First-principles data

Compound & Symmetry & Case & Theory & Remark & Workfunction [eV] \\
\hline
WPd$_{4}$ & - & slab model of the (001) surface, thickness ≈ 8 Å & r2SCAN meta-GGA & - & 4.86 \\
YHf2N3 & - & (11-20) film, about 10 Å thick (on the ordered crystal's own axes), with Sc for the outermost Y & DFT (PBEsol) & - & 2.99 \\
BaLaTe$_{2}$(11$\bar{2}$0) slab & #166 & film 11.6 angstroms in thickness & HSE06 hybrid DFT & - & 2.28 \\
Y$_{2}$IrGe & - & slab model of the (010) surface, thickness t ≈ 8 Å (ordered-cell indices), Rh substitution at the outermost Ir sites & DFT-LDA & - & 3.37 \\
Au2Ag3Zn6 & - & (001) film, about 10 Å thick (on the ordered crystal's own axes), with Pt for the outermost Au & HISS & - & 4.67 \\
Sc$_{3}$Ir$_{2}$Zn(110) slab & #123 & film 9.0 angstroms in thickness & HSE06 hybrid DFT & - & 3.95 \\
SrPtIn(001) slab & #198 & film 10.5 angstroms in thickness & r2SCAN+SOC & - & 3.57 \\
Sc$_{2}$HfCu(110) slab & #123 & film 6.7 angstroms in thickness & HSE06 hybrid DFT & - & 3.16 \\
Nb$_{2}$W$_{3}$Mo$_{4}$(11$\bar{2}$0) slab & #164 & film 6.7 angstroms in thickness & DFT (PBEsol) & - & 4.77 \\
TaRu$_{5}$Si$_{4}$ & - & slab model of the (101) surface, thickness t ≈ 9 Å (ordered-cell indices), Co substitution at the outermost Ru sites & DFT (PBEsol) & - & 4.83 \\
MnFeAl$_{2}$ & - & slab model of the (110) surface, ca. 8 Å thick, outermost iron exchanged for ruthenium & DFT (PBEsol) & - & 4.64 \\
Ba$_{2}$PtNi(11$\bar{2}$0) slab & #160 & film 6.5 angstroms in thickness & r2SCAN meta-GGA & doubtful & 2.39 \\